Simulation summary

compound	symmetry	case	theory	electron affinity [eV]	measured
Br₂CdCl₄Ge	-	2D form	DFT (PBEsol)	5.1	-
MgSiO₃ (magnesium metasilicate)	C2/m	(100) face, 6.3 Å film	DFT (PBE)	2.9	-
CdSe₃Zn₂	P6₃mc	(101̄0) face, 3.5 Å film	DFT (PBE)	3.3	-
ilmenite-type LiNbO3	R-3	(10-11) surface, 8.7 Å film	vdW-DF2	4.0	LiNbO3 (R3c): electron affinity 1.5 eV